[PBE] InAl4 in I4/mmm, neutral B in an interstitial position, In-rich limit, 25-atom supercell: defect formation enthalpy ΔHf = 1.01 eV
[PBE] Sc2Ni2In in P4/mbm, neutral Ni monovacancy, 30-atom host supercell, chemical potentials taken from the elemental phases (remark: doubtful: it includes the strain energy of another functional's geometry): defect formation enthalpy ΔHf = 0.76 eV
[PBEsol] In6N5P in P3m1, neutral N monovacancy (site 3 of 5), 36-atom host supercell, chemical potentials taken from the elemental phases: defect formation enthalpy ΔHf = 0.97 eV
[RPBE] Hf2Si in I4/mcm, neutral H interstitial, 24-atom cell, Si-rich (remark: doubtful: it includes the strain energy of another functional's geometry): defect formation enthalpy ΔHf = -0.49 eV
[PBE] InGaAs2 in P3m1, neutral In monovacancy (site 1 of 3), 48-atom host supercell, chemical potentials taken from the elemental phases (remark: doubtful: it includes the strain energy of another functional's geometry): defect formation enthalpy ΔHf = 2.28 eV
[PBEsol] TiCoNiSi6 in P3m1, neutral Co-on-Si antisite (next to 3 Co, 6 Si and 1 Ti), 36-atom cell, from the pure elements: defect formation enthalpy ΔHf = 0.93 eV
[BLYP] Na4RuPtSb4 in P-1, neutral antisite Pt on the Na sublattice (15-fold site), 30-atom host supercell, chemical potentials taken from the elemental phases (remark: doubtful: it includes the strain energy of another functional's geometry): defect formation enthalpy ΔHf = 1.01 eV
[PBE] gallium telluride, neutral Ga monovacancy (site 3 of 3) in a sheet, Te-rich limit, 36-atom supercell (remark: doubtful: it includes the strain energy of another functional's geometry): defect formation enthalpy ΔHf = 1.71 eV
[SevenNet-0 (machine-learned potential)] MgScGaO4 in R3m, neutral Sc monovacancy, 28-atom host supercell, chemical potentials taken from the elemental phases: defect formation enthalpy ΔHf = 12.85 eV
[SevenNet-l3i5 (machine-learned potential)] copper thiochromite in I41/amd, neutral Cu monovacancy, 28-atom host supercell, chemical potentials taken from the elemental phases: defect formation enthalpy ΔHf = 1.33 eV
[PBEsol] GeSi3 in P3m1, neutral Ge monovacancy (site 3 of 4), Si-rich limit, 48-atom supercell: defect formation enthalpy ΔHf = 2.73 eV
[TPSS] InAl5Sb6 in C222, neutral Al vacancy (site 2 of 3), 24-atom cell, from the pure elements (remark: doubtful: it includes the strain energy of another functional's geometry): defect formation enthalpy ΔHf = 2.28 eV
[PET-MAD-S 1.6 (machine-learned potential)] covellite copper(II) sulfide, neutral S monovacancy (4-fold site), Cu-rich limit, 36-atom supercell: defect formation enthalpy ΔHf = 1.13 eV
[PBE+D3(BJ)] WMoS2Se2 in P-6m2, neutral Se vacancy, under -1.5% of biaxial strain in the (0001) plane (on the ordered crystal's own axes), 24-atom cell, from the pure elements: defect formation enthalpy ΔHf = 2.60 eV
[PET-OMat-S (machine-learned potential)] LiHg3 in P63/mmc, neutral Li monovacancy, Hg-rich limit, 24-atom supercell: defect formation enthalpy ΔHf = 0.15 eV
[SevenNet-0 (machine-learned potential)] LaYNb2O8 in C2, neutral O vacancy (site 2 of 4), 24-atom cell, from the pure elements: defect formation enthalpy ΔHf = 5.99 eV